Calculated properties

With HISS, we obtain for Al on Hf's site next to interstitial H in monoclinic HfO2 (P21/c) (net spin 1 μB at charge -1 and 0 μB at charge -2, in a metastable form at charge -1) (remark: one charge is never the lowest (negative U); it has rearranged away from the named sites; the host also self-traps holes; such values missed their lab check) an E<sub>em</sub>^vert (h⁺ capture, initial q = -2) of 1.51 eV and an E<sub>opt</sub> (vertical), hole photoionization to the valence band from charge -1 of 5.47 eV. Calculations on a Si atom (bonded to 4 C at 1.78 to 1.89 Å; 2.6 Å from the defect's centre; 3.6 Å into the 4H-SiC from the interface at the C face (000-1) of 4H-SiC) at interstitial C (charge 0; spin moment 2 μB; 6.1 Å into the 4H-SiC from the interface at the C face (000-1) of 4H-SiC) in a stack of 4H-SiC/SiO<sub>2</sub> heterostructure formed on the polar faces with HSE06 ΔSCF (remark: atoms' shifts narrowly missed their lab check; one small model of the interface; the mean of any spin-split line; the frozen core made Si's shifts 12% too large in test molecules) yield a Si 2p CLS vs. the mean BE inside defect-free 4H-SiC of -0.34 eV. Calculations on Ti at the fcc Cu Σ9 (221)[1-10] symmetric tilt GB (Cu substitutional site, 0.5 Å off the boundary plane, 1 solute/0.77 nm²) with DFT-r2SCAN (remark: this method missed its lab check) yield an energy change on moving the solute from a substitutional site in bulk Cu to the segregation site of 0.23 eV. Calculations on an O atom (neighbours Ga at 1.87 Å (which has 3 O), Ga at 1.90 Å (5 O), Ga at 1.96 Å (5 O); 3.82 Å from the defect) at an O vacancy holding one H (charge -1; as H on metal; the missing O was bonded to 1 In and 2 Ga; nearest metals Ga at 2.0 Å, In at 2.1 Å, Ga at 2.2 Å, Ga at 2.6 Å and Ga at 3.4 Å) in amorphous In-Ga-Zn-O (In:Ga:Zn = 2:3:1) with LAK on r²SCAN geometries (remark: such values missed their lab check; a learned potential made the glass; it may ionize in a larger cell; metals trap two of the electrons, and in HSE06 such forms are almost never as stable as charge +1) yield a NQCC C_Q for ¹⁷O of 2.94 MHz and an electric-field-gradient (EFG) asymmetry η of 0.75. With DFT-HSE06, we obtain for an O vacancy with added H near the interface of amorphous Al2O3 on amorphous InGaZnO4 (2.5 Å into the amorphous InGaZnO4 from interface 2) (remark: one site in one model; the passivant doesn't stay bonded at the defect) a net spin polarization N↑ − N↓ in charge state +1 of 0.00 μB, a nearest-neighbor distance of the H atom, to O, charge state +1 of 0.967 Å and an IAO partial charge on H (charge state +1) of 0.38 e. Calculations on the aqueous cleavage of the Ge-O bond of Ge(OH)2F-OSiH3 (a cluster model of SiGe's oxide) by acid hydrolysis with H3O⁺ (3 further explicit waters, etchant at 1 mol/L, associative path) with ωB97M-V/SMD//B3LYP-D4 (remark: this method missed its lab check; probably too high, as the hydronium must stay beside the bond) yield a Gibbs free energy of the reactant complex relative to the separated reactants at 25 °C of 32.2 kJ/mol, a ΔG of TS1 for Ge-O bond formation at 25 °C with respect to the separate reactants of 45.2 kJ/mol, a free energy of intermediate 1 (adduct) at 25 °C with respect to the separated reactants of 31.9 kJ/mol, a G(TS2, 2 H transfers) − G(separated reactants) at 25 °C of 50.2 kJ/mol, a Gibbs free energy of the second intermediate (adduct) relative to the separated reactants at 25 °C of 46.3 kJ/mol and a free energy at 25 °C of the third activated complex (cleavage of the Ge-O bond) with the separated reactants taken as zero of 52.5 kJ/mol. Calculations on a shorted capacitor of monoclinic (P21/c) ZrO2 (001) between Si-ended CoSi2(001) electrodes (8 cation planes thick, clamped to the polar phase's lattice, twofold axis a along the polar phase's long axis, fluorite-type CoSi2 strained to fit the film, abrupt single-domain model) with RPBE on r²SCAN+rVV10 geometries (remark: not checked against measurements) yield an out-of-plane electric field strength in the film of 0.0 MV/cm. Calculations on one Ne atom in hydrogenated a-SiCN containing 21 atom % H (Si<sub>46</sub>N<sub>32</sub>C<sub>26</sub>H<sub>28</sub> supercell) (most stable site in a single supercell, center 2.54 Å from the nearest unperturbed host atom, shortest guest–host distance d(Ne–H) = 2.55 Å) with rev-vdW-DF2 on r²SCAN+rVV10 geometries (remark: not checked against measurements; the glass is a bond-switching model) yield a solution energy E<sub>sol</sub> (gas-phase reference, negative = bound) of -0.13 eV. Calculations on the gas-phase reaction GeMe3(iBu) → GeMe3 + iBu with a collision-limit estimate on ωB97M-V//PBE0-D3(BJ) (remark: not checked against measurements) yield a log10(k∞,max/s⁻¹) at 200 °C of -15.8, a log10(k∞,max/s⁻¹) at 300 °C of -9.5 and a log10(k∞,max/s⁻¹) at 400 °C of -5.1. With CCSD(T)//ωB97X-D3(BJ), we obtain for cleavage of the SiFI2–F bond in gas-phase SiF2I2 (remark: not checked against measurements) a BDE at 0 K of 6.49 eV. With DFT-r2SCAN, we obtain for I<sub>i</sub> diffusion in Ir (Fm-3m) (I displaces a lattice Ir atom and takes its site en route, highest-energy transition state for three-dimensional diffusion, I with 4 Ir nearest neighbors, host Ir off-lattice) (remark: rough, from a coarse k-mesh) a defect relaxation volume of 37.7 Å³. With RPBE//rev-vdW-DF2, we obtain for Zn(C<sub>2</sub>H<sub>5</sub>)F* → Zn(C<sub>2</sub>H<sub>5</sub>)* + F* on Ru(0001) (remark: the top lies below the separated reactants or products) a forward activation barrier from the adsorbed reactant of -0.07 eV and a transition-state energy relative to the gas-phase reactant of -0.55 eV.